Simulation summary

| formula | symmetry | case | experiment | method | remark | magnetic moment [μB/atom] |
|---|---|---|---|---|---|---|
| Cr2AgTe4 | Fd-3m | +1% (001) biaxial strain, out-of-plane dimension fixed | - | vdW-DF-cx | - | 0.78 |
| calcite-type NiCO3 | - | - | - | GGA-PBE | not the ground state | 0.40 |
| Co2SiO4 | Fd-3m | +2.4% biaxial strain in the (110) plane, other dimensions held | - | r²SCAN | - | 0.86 |
| VWTe4 | - | nanosheet, same cell size and shape as TaWTe4 | - | r²SCAN+rVV10 | - | 0.17 |
| Mn2SiWO7 | Cm | - | - | GGA-PBEsol | - | 0.91 |
| CeRu2Si2 | I4/mmm | ε_biax = -2% in the (100) plane | - | GGA-PBE | - | 0.00 |
| Ru5Pt3Ag2 | Cmmm | - | - | r²SCAN | - | 0.69 |
| EuAg5 | P6/mmm | -0.5% biaxial strain in the (0001) plane | - | GGA-PBE | - | 1.19 |
| AuCrTe2 | P-3m1 | - | - | HSE03 | - | 0.79 |
| RbNiGeO4 | Pna21 | - | - | r²SCAN | - | 0.43 |
| Fe3C | Pnma | ε_biax = -1.6% in the (001) plane | unstrained Fe3C (cementite, Pnma): saturation moment per atom 1.2 μB (291 K, average per Fe atom at 18 C) | revPBE | - | 1.36 |
| CrCoBr4 | Cmmm | at 4 GPa | - | GGA-PBEsol | - | 0.17 |
| CoPt | P63/mmc | spins alternating (0001) planes | CoPt (CuAu type, P4/mmm): saturation moment per atom 1 μB (0 K, ordered state) | DFT-LDA | - | 0.00 |
| Fe3Ag | Pm-3m | - | - | GGA-PBE | - | 2.04 |
| LaMn5Co2O12 | C2/m | - | - | r²SCAN | - | 1.25 |
| NaTlCrO3 | Pna21 | - | - | r²SCAN | - | 0.33 |